First-principles data

When O on P's site next to interstitial H in zinc-blende GaP (F-43m) (charge +2) is calculated with DFT-r2SCAN, the average partial charge from Bader analysis of 2 phosphorus atoms 3.8 Å away from the defect center is -0.80 e, the average partial charge from Bader analysis of 2 phosphorus atoms 3.9 Å away from the defect center is -0.79 e, the average partial charge from Bader analysis of 2 phosphorus atoms 4.1 Å away from the defect center is -0.78 e and the Q_P (Bader, single atom at r = 4.7 Å from the defect centre) is -0.78 e.

We ran DFT-r2SCAN on a Sn_{In}-H_{i} pair in InP (indium phosphide) (charge 0, atom: P with 1 H at 1.44 Å, 3 In at 2.55 Å and 1 Sn at 3.11 Å, 1.4 Å from the defect) and found that its net Bader charge on P in the ground state is -0.13 e and its defect-induced change in the Bader charge on phosphorus is 0.69 e.